Computed values

According to r2SCAN-D4/SMD//B3LYP-D4, the aqueous wet-etch step in which water, with help from H₃PO₄, breaks the Si-O bond of the low-k OSG model Si(CH₃)(OH)₂-OSiH₃ (3 further explicit waters, etchant at 1 mol/L, associative path) (remark: this method missed its lab check) has a Gibbs energy barrier at 25 °C (largest rise from the reactants or any minimum reached first) of 88.9 kJ/mol and a log10 of the Eyring rate per bond in s⁻¹ (25 °C, 1 mol/L of etchant) of -2.8. According to ωB97M-V/C-PCM//B3LYP-D4, silicon–hydrogen bond scission in Si(OH)F₂-H on reaction with OH⁻ under aqueous conditions (3 further explicit waters, etchant at 1 mol/L, an alternative to the lowest path found, associative path) (remark: this method missed its lab check) has a Gibbs energy barrier at 25 °C (largest rise from the reactants or any minimum reached first) of 88.2 kJ/mol. According to PBE0-D3(BJ)/SMD//B3LYP-D4, the aqueous cleavage of the Ga-O bond of [Ga(OH)3-OSi(OH)3]⁻ (a cluster model of a silicate of Ga) by F⁻ (3 further explicit waters, etchant at 1 mol/L, a path on which the metal first binds the new group) (remark: this method missed its lab check; continuum solvation is poor at so high a charge; the metal has fewer neighbors than in many solids, so may react far more easily than its film; the metal may hold too few waters; ωB97M-V's barriers on metals are below measured ones; forms with a further bridge, which can be much lower, were left out) has a Gibbs energy barrier at 25 °C (largest rise from the reactants or any minimum reached first) of 59.1 kJ/mol and a log10 of the Eyring rate per bond in s⁻¹ (25 °C, 1 mol/L of etchant) of 2.4. At the LC-ωPBE-D3(BJ)/SMD//B3LYP-D4 level, the cleavage of the Ge–Ge bond in the Ge cluster model GeH(GeH₃)F-GeH₃ by aqueous HF₂⁻ (3 further explicit waters, etchant at 1 mol/L, an alternative to the lowest path found, direct path with no adduct) (remark: this method missed its lab check; rough, as a constrained structure stands in for a saddle; ωB97M-V's barriers for Ge and SiGe are far above those from measured etch rates) shows a Gibbs energy barrier at 25 °C (largest rise from the reactants or any minimum reached first) of 162.1 kJ/mol.